Simulation summary

We ran RPA@r²SCAN on B2PN in #38 (remark: doubtful: the cell and its end members may not have kept one structure) and found that its ΔE_mix vs. Fmm2 BN and Fmm2 BP is 421.7 meV atom⁻¹.
When B4P3N in Imm2 is calculated with HSE06 (remark: doubtful: it includes the strain energy of another functional's geometry), the ΔE_mix vs. Fmm2 BN and Fmm2 BP is 186.9 meV atom⁻¹.